Computed values

r2SCAN run on rhombohedral Ta2FeCo3 in R-3m finished: volume per atom = 13.1 Å³/atom
r2SCAN run on orthorhombic Mg2Pd8Si in Immm finished: volume per atom = 15.3 Å³/atom
r2SCAN+rVV10 run on rhombohedral Ag4Sn2Te5 in R-3m finished: volume per atom = 29.1 Å³/atom
r2SCAN+rVV10 run on rhombohedral Na2NbI6 in R-3 finished: volume per atom = 36.5 Å³/atom